DFT results

Compound; Space group; Case; Method; E_surf [J/m²]
Ti6Ge5(010); Ibam; -; r2SCAN+rVV10; 1.83
Ni3Cu4Zn(110); P4/mmm; no spin; r2SCAN; 2.02